DFT results

TiN (100), bare, reaction Ru(tmm)(CO)3 → Ru(tmm)(CO)2* + CO* (Ru(tmm)(CO)3 = tricarbonyl(trimethylenemethane)ruthenium), A = 1.16 nm² per cell / r²SCAN+rVV10 / q_Bader of the reacting Ti atom at the transition state: 1.86 e / q_Bader of the reacting Ru atom at the transition state: 0.62 e / q_Bader of the reacting C atom at the transition state: 0.76 e